First-principles data

When a substitutional silicon atom complexed with a substitutional beryllium atom in cubic diamond (C) (charge -1, spin 1/2, about C3v symmetry, nucleus: Si with 3 C at 1.75 Å and 1 Be at 1.86 Å, part of the defect and with the most spin) is calculated with r²SCAN on HSE06 geometries, the Voronoi atomic spin population ρ is 0.291 electrons.
We ran r²SCAN molecular dynamics on one impact of a neutral 50 eV Ar atom on Si(100)-(2×1):F with one F per dimer Si atom (normal incidence at 0 K, aimed 0.1 Å off the highest Si, the path missing an F 1.5 Å above the top by 0.59 Å and a top-level Si by 0.10 Å) (remark: one trajectory, not a mean) and found that its Ar projectile depth at deepest penetration (from the topmost host atom, positive downward) is -0.34 Å, its shortest distance reached between the projectile and any fluorine atom is 1.38 Å, its shortest distance reached between the projectile and any silicon atom is 1.86 Å, its highest recoil energy among the slab's silicon atoms is 14.98 eV and its highest recoil energy among the slab's fluorine atoms is 27.67 eV.
When antipolar orthorhombic (Pbca) HfO2 with Gd on 6.25% of the cation sites and compensating vacancies on 1.56% of the O sites (clamped to the polar phase's (001) plane at -2% biaxial strain, in its own lowest orientation, one quasi-random Hf30Gd2O63 cell) is calculated with HSE06 on r²SCAN+rVV10 geometries (remark: not checked against measurements; 4f levels left out), the theoretical bandgap (counting any defect levels) is 5.54 eV.
When a surface Zr atom (bonded to 6 O, and to C of the adsorbate; 1.4 Å below the adsorbate-free surface's top heavy atom) beside intact adsorbed GaMe3 on clean (1̄11) face of ZrO₂ in the monoclinic phase (surface coverage 0.75 nm⁻²) is calculated with HSE06 ΔSCF on r²SCAN+rVV10 geometries (remark: its lab check passed, but had no case like this; less sure for a transition metal in a compound), the ΔEB(Zr 3d5/2) relative to the substrate line is 0.22 eV.
When the W/o-Hf₀.₅Zr₀.₅O₂/W stack in short circuit ((001)-oriented Pca2_1 film, (110)-oriented metal) (8 cation layers thick, ordered alloy, bcc W strained to match the film, abrupt interfaces, single domain, polarization relative to cubic fluorite, 1/2 extra O per outermost cation at the top interface, P pointing toward that interface) is calculated with PBEsol on r²SCAN+rVV10 geometries (remark: not checked against measurements), the top-contact Schottky barrier for electrons minus that of the stoichiometric contact is -0.51 eV.
When (110) cleavage of TiO₂ (space group I4₁/amd) (anatase structure, cut between atomic planes 1.34 Å apart, with Ti and O outermost on both sides) is calculated with r²SCAN+rVV10 on r²SCAN geometries (remark: not checked against measurements), the ideal work of separation W_sep to create two unrelaxed surfaces is 5.17 J m⁻² and the maximum traction under rigid separation (estimated at the r2SCAN peak-traction opening) is 34.8 GPa.
When the reaction Ru(EtCp)2* → Ru(EtCp)* + (EtCp)* on Ru(0001) precovered with 7.5 CO per nm² (1.59 nm² of surface per periodic cell) is calculated with harmonic transition-state theory on optB88-vdW//rev-vdW-DF2 (remark: the same calculation in rev-vdW-DF2 missed its lab check on clean surfaces' barriers; DFT didn't follow the whole path; may be too fast, as any rise to the separated fragments isn't counted), the base-10 logarithm of the forward reaction rate constant in s⁻¹ at 200 °C is -0.9, the base-10 logarithm of the forward reaction rate constant in s⁻¹ at 300 °C is 1.4 and the base-10 logarithm of the forward reaction rate constant in s⁻¹ at 400 °C is 3.1.
We ran DD-r²SCAN on a gallium monovacancy complexed with a tin-on-gallium substitution in InGaZnO₄ (space group P2/m) (ordered cations, spin moment of 1 μB in the -1 charge state and 0 μB in the -2 charge state) (remark: one charge is never the lowest (negative U); such values missed their lab check) and found that its free-to-bound emission linewidth at 0 K (electron capture in charge state -1) is 0.51 eV and its luminescence band width at 0 K for capture of a hole by the defect with charge -2 is 0.39 eV.
When a tin-on-gallium substitution complexed with an iron-on-gallium substitution in β-Ga₂O₃ (charge +1, spin 5/2, on the Ga site with 6 O at a mean 2.00 Å and the Ga site with 6 O at a mean 2.00 Å, about C1 symmetry, nucleus: Sn with 6 O at 2.01 to 2.10 Å, part of the defect, 3.19 Å from the atom with the most spin) is calculated with r²SCAN on HSE06 geometries (remark: the isotropic part lacks core polarization), the ¹¹⁹Sn isotropic hyperfine parameter is 2.25 MHz and the anisotropic ¹¹⁹Sn hyperfine coupling constant b (A∥ = a + 2b) is -0.76 MHz.
When C on Si's site next to interstitial Li in alpha-quartz SiO2 (space group P3221) (charge 0, spin 1/2, about C1 symmetry, nucleus: Li with 4 O at 1.70 to 2.26 Å, part of the defect, 2.87 Å from the atom with the most spin) is calculated with PBEsol on HSE06 geometries, the isotropic HFCC of ⁷Li is 8.71 MHz, the dipolar HFCC A_dip of ⁷Li (A∥ = A_iso + 2A_dip) is 1.06 MHz, the CQ(⁷Li) is 0.28 MHz and the Voronoi atomic spin population ρ is 0.012 electrons.
When polar orthorhombic HfO₂ (space group 29) with cation-site Sc at 6.25% and compensating O vacancies on 1.56% of the O sublattice ((111) layer under equibiaxial strain of -2%, one Hf₃₀Sc₂O₆₃ special quasi-random cell, domain-wall-free polarization reversal through the tetragonal phase) is calculated with r2SCAN (remark: not checked against measurements; the tetragonal structure is no minimum here, so the path may pass by others), the activation barrier for ferroelectric switching is 54.4 meV per formula unit, the energy offset of the reversed-polarization state from the starting state, without dopant migration is 2.9 meV per formula unit and the half of the polarisation reversal 2P_s along the c-axis is 51.9 μC/cm2.
When Ge dangling bond back-bonded to two Ge and one O near the Al₂O₃/Ge(001) interface (0.3 Å into the Ge from interface 2, the lower (001) face of Ge against Al2O3, total charge 0, reaction: Ge-H + HF → Ge-F + H2) is calculated with HSE06 + transition-state theory with a kT/h prefactor (remark: one path at one site in one model; the products have a lower arrangement; not checked against measurements), the log10 of the backward rate constant in s⁻¹, including ZPE correction, at 125 °C is 5.3 and the log10 of the backward rate constant in s⁻¹, including ZPE correction, at 400 °C is 8.7.
We ran PBEsol on r²SCAN geometries on interstitial O (1.8 Å into the amorphous Ta2O5 from the electrode's outer plane; nearest its centre are O at 0.0 Å, Ti at 1.8 Å and Ti at 1.8 Å) in a stack of TiN(001)/a-Ta₂O₅/TiN(001) MIM structure with 5.2 added oxygen atoms per nm² (remark: atoms' shifts narrowly missed their lab check; one small model of the interface; includes a wider rearrangement of the stack; atoms move off their sites) and found that its defect-induced initial-state N 1s binding-energy shift averaged over 2 atoms 3.1 Å from the defect center is -0.07 eV, its defect-induced initial-state O 1s binding-energy shift for one atom 3.1 Å from the defect center (lower-valued of 2 site types at that distance) is -0.05 eV, its defect-induced initial-state O 1s binding-energy shift for one atom 3.1 Å from the defect center (higher-valued of 2 site types at that distance) is 0.01 eV, its defect-induced initial-state Ti 2p CLS of a single atom at 3.4 Å from the centre of the defect is 0.01 eV, its defect-induced initial-state O 1s CLS of a single atom at 3.5 Å from the centre of the defect is 0.01 eV and its defect-induced initial-state Ta 4f CLS of a single atom at 3.5 Å from the centre of the defect is -0.03 eV.
We ran ωB97M-V/C-PCM//B3LYP-D4 on H₃O⁺-promoted hydrolysis in water of the Zr-O bond in Zr(OSiH₃)₂(OH)-OSiH₃, a cluster model of zirconium silicate (hydrolytic pathway, 1 M etchant, 3 added explicit waters) (remark: this method missed its lab check; the change with temperature is unreliable; the metal has fewer neighbors than in many solids, so may react far more easily than its film; the metal may hold too few waters; ωB97M-V's barriers on metals are below measured ones; forms with a further bridge, which can be much lower, were left out) and found that its log10 of the per-bond transition state theory rate in s⁻¹ at 80 °C in 1 M etchant is 6.6 and its log10 of the per-bond transition state theory rate in s⁻¹ at 160 °C in 1 M etchant is 7.9.
When polar orthorhombic (Pca21) ZrO2 with Ge on 6.25% of the cation sites and Ce on 6.25% of the cation sites (stress-free, one quasi-random Zr28Ge2Ce2O64 cell) is calculated with PBEsol (remark: not checked against measurements; uncertain, as one strain is very soft), the Hill-averaged bulk modulus is 186 GPa and the G_VRH is 78 GPa.
When Ruddlesden-Popper Sr4Ti3O10 with 1 La for Sr and 1 Na for Sr in 2 formula units (lowest arrangement found, stress-free, space group P1, the ideal Ruddlesden-Popper cell's axes a ≤ b) is calculated with LDA (remark: not checked against measurements; the Ruddlesden-Popper cell can't hold tilts that may lower it), the a-axis length is 3.833 Å, the unit-cell edge length b is 3.833 Å, the lattice parameter c is 27.807 Å, the formula-unit volume is 204.28 Å^3, the average M–X–M angle between connected octahedra is 169.1 degrees and the max(abs(α − 90°), abs(β − 90°), abs(γ − 90°)) is 0.1 degrees.
We ran HSE06 on a nitrogen monovacancy complexed with a zirconium-on-aluminum substitution in wurtzite AlN (space group P6₃mc) (charge +1, spin 1/2, about Cs symmetry, nucleus: Al with 4 N at 1.89 to 1.90 Å, 3.19 Å from the atom with the most spin) (remark: the isotropic part lacks core polarization) and found that its ²⁷Al Fermi contact coupling A_iso is 10.1 MHz and its ²⁷Al dipolar hyperfine coupling b (A∥ = a_iso + 2b) is 0.89 MHz.
We ran dielectric-dependent r²SCAN hybrid on r²SCAN geometries on substitutional Bi on the As site at the As-core 90° Shockley partial in GaAs (space group F4̄3m) (Burgers vector 1/6⟨112⟩, line along ⟨110⟩, glide plane (111), core structure: glide set, with the double-period reconstruction, one defect per 16.0 Å of line) (remark: the same calculation in r2SCAN missed its lab check in Si) and found that its dislocation binding energy of the defect with charge 0, positive if attractive is 0.53 eV.
When one excess La atom in hydrogenated a-SiN at 20 at.% H (charge state +1, averaged over cells) is calculated with r²SCAN+rVV10 on r²SCAN geometries (remark: not checked against measurements; the glass is a bond-switching model; a lower path may be missing; the guest binds to a flaw of the glass in some cells), the overall barrier to travel 10 Å from the most stable position is 4.60 eV.
When a gold-on-magnesium substitution in MgAl₂O₄ spinel (space group Fd3̄m) is calculated with HSE06 (remark: spin-orbit coupling matters here, and is left out; less sure for a partly filled d or f shell; the host's gap may be too narrow), the charge-state transition level (+2/+1) referenced to the VBM is 1.05 eV, the charge-state transition level (+2/+1) under the CBM is 6.13 eV, the charge-state transition level (+1/0) referenced to the VBM is 1.78 eV, the charge-state transition level (+1/0) under the CBM is 5.40 eV, the charge-state transition level (0/-1) referenced to the VBM is 3.23 eV and the charge-state transition level (0/-1) under the CBM is 3.95 eV.
We ran HSE06-D3(BJ)//r²SCAN+rVV10 on the etch step (*Ge)2(*GeH)Ge(SH) + HF(g) → (*Ge)2(*GeH)GeF + H2S(g) (HF replacing SH) on (SH + H)/Ge(100)-(2×1) (one pair on each dimer, every SH on the same side of the row) (the Ge whose 2.27 Å bond is severed, initially bonded to S (2.27 Å) and Ge (2.45, 2.46, 2.51 Å), simulation cell of 1.28 nm²) (remark: r2SCAN+rVV10 missed its lab check on barriers) and found that its forward barrier from the adsorbed state is 1.34 eV, its transition-state energy relative to the separated reactants is 0.90 eV and its reverse barrier from the adsorbed products is 0.88 eV.
When a recoiling Sb atom in Sb2Te3 (tetradymite structure, bonded to 6 Te, 140-atom cell at 0 K, at r2SCAN+rVV10's lattice, kicked about 3° off [000-1], 49° from pointing at a bonded neighbour, on a line that passes 2.3 Å from the Sb atom 4.0 Å ahead, one trajectory after a recoil of 5.76 eV) is calculated with HSE06 on r²SCAN geometries (remark: not checked against measurements), the stored defect energy after relaxation is 2.47 eV.
We ran DD-r²SCAN on a chlorine-on-carbon substitution complexed with a carbon-on-silicon antisite defect in 4H-SiC (C_h–Si_k site pair, total magnetization 0 μ_B (q = +1) and 1 μ_B (q = 0)) (remark: such values missed their lab check) and found that its luminescence band width at 0 K for capture of a hole by the defect with charge 0 is 0.49 eV.
When the product complex of the gas-phase ligand exchange ScCp3 + AlCl3 → ScCp2Cl + AlCpCl2 (calculated as a singlet) is calculated with ωB97X-D3(BJ), the S_rel (298 K, 1 bar, separated reactants as zero) is -168.4 J/(mol K), the length of the additional Sc-Cl bond between the two reactants is 2.57 Å, the bond order (Mayer) of the additional Sc···Cl bonding interaction between the reactants is 0.56 and the Hirshfeld charge of the first reactant fragment is 0.14 e.
When the ligand transfer F* + Si(CH3)4 → CH3* + SiF(CH3)3, which hands CH3 to a top Ga atom (originally bonded to 3 N and 3 F) on GaN(0001) with F at three quarters of a monolayer relative to the top Ga layer (simulation cell with a 1.40 nm² cross-section parallel to the surface) is calculated with rev-vdW-DF2//r²SCAN+rVV10 (remark: r2SCAN+rVV10 missed its lab check on barriers; a higher saddle may lie on the way; a more strongly bound state lies off this path; other bonds change too; the polar slab has an unscreened field), the largest cumulative energy rise from any state to a later one on the reaction and desorption pathway is 0.58 eV.
When the reactant complex of the gas-phase ligand exchange Mo((CH3)3CN)2Cl2 + AlH3 → MoH((CH3)3CN)2Cl + AlH2Cl (calculated as a singlet) is calculated with ωB97X-D3(BJ), the S_rel (298 K, 1 bar, separated reactants as zero) is -170.9 J/(mol K), the length of the additional Mo-Al bond between the two reactants is 2.82 Å, the bond order (Mayer) of the additional Mo···Al bonding interaction between the reactants is 0.24, the length of the additional N-Al bond between the two reactants is 1.97 Å, the bond order (Mayer) of the additional N···Al bonding interaction between the reactants is 0.59 and the Hirshfeld charge of the first reactant fragment is 0.19 e.
We ran r²SCAN+rVV10 on WZ Ga₀.₆₇Sc₀.₃₃N(0001) between B-terminated TiB₂(0001) plates with no voltage across them (8 cation planes thick, ordered alloy with zigzag chains of the rarer cation, AlB2-type TiB2 strained to fit the film, single domain, at the interface that the polarization points away from) (remark: not checked against measurements; the electrode is strained by up to 5.3%; an electrode reconstructed; an interface reacted) and found that its area-normalised count of contacts from film nitrogen to electrode boron is 17.6 per nm², its closest N(film)···B(electrode) contact is 1.44 Å, its avg. contact length, film N to electrode B is 1.57 Å, its area-normalised count of contacts from film nitrogen to electrode titanium is 10.6 per nm², its closest N(film)···Ti(electrode) contact is 2.22 Å and its avg. contact length, film N to electrode Ti is 2.24 Å.
When a tantalum-on-hafnium substitution complexed with a strontium-on-hafnium substitution in HfZrO₄ (space group Pc) (polar orthorhombic phase, Hf and Zr in alternate (001) planes, charge 0, spin 1/2, about C1 symmetry, nucleus: Zr with 7 O at 2.03 to 2.29 Å, 4.01 Å from the atom with the most spin) is calculated with PBEsol on HSE06 geometries (remark: this charge is never the stable one; the isotropic part is numerically unsure by about 3 MHz; the isotropic part lacks core polarization), the isotropic ⁹¹Zr HFCC is -11.2 MHz.
When the reaction Si2H6* → SiH3SiH2* + H* on Si-terminated CoSi2(111) precovered with 1.8 PF3 per nm² (1.12 nm² cell) is calculated with harmonic transition-state theory on optB88-vdW//rev-vdW-DF2 (remark: the same calculation in rev-vdW-DF2 missed its lab check on clean surfaces' barriers; the barrier may be far too high, as the top wasn't joined to the reactant; no saddle, as the path falls straight to the products), the base-10 logarithm of the forward reaction rate constant in s⁻¹ at 200 °C is 7.3, the base-10 logarithm of the forward reaction rate constant in s⁻¹ at 300 °C is 8.1 and the base-10 logarithm of the forward reaction rate constant in s⁻¹ at 400 °C is 8.7.
We ran r²SCAN on HSE06 geometries on Al on In's site next to Ga on In's site in bixbyite In2O3 (space group Ia-3) (charge +1, spin 1/2, on the In site with 6 O at a mean 2.18 Å and the In site with 6 O at a mean 2.19 Å, about C1 symmetry, nucleus: O with 4 In at 2.12 to 2.27 Å, 2.71 Å from the atom with the most spin) (remark: in a test radical the isotropic part was over 25% off the all-electron value) and found that its ¹⁷O A_iso is -11.6 MHz and its anisotropic ¹⁷O hyperfine coupling constant b (A∥ = a + 2b) is -14.1 MHz.
When a carbon interstitial defect in luzonite Ga₃AlAs₄ (space group P4̄3m) (ordered phase of the alloy, optimal growth conditions for incorporation, C chemical potential 0 eV relative to its elemental reference) is calculated with r²SCAN with HSE06 band edges (remark: a lower state may be missing; not checked against measurements), the defect formation energy ΔHD,q (q = +2, EF = EV) is 4.39 eV, the defect formation energy ΔHD,q (q = +1, EF = EV) is 4.23 eV, the defect formation energy ΔHD,q (q = 0, EF = EV) is 4.59 eV, the defect formation energy ΔHD,q (q = -1, EF = EV) is 5.61 eV, the defect formation energy ΔHD,q (q = -2, EF = EV) is 7.36 eV and the formation energy with the Fermi level at midgap is 4.59 eV.
We ran r2SCAN on the recoil ejection of O from the surface of amorphous HfO₂ bearing 6.7 surface OH per nm² (O recoil perpendicular to and away from the surface, site 3.17 Å below the outermost atom, 3 O–Hf surface bonds, cell area 1.19 nm², 0 K) (remark: not checked against measurements; a learned potential made the glass) and found that its ΔE for removal of neutral O to infinity (all atoms frozen) is 9.81 eV.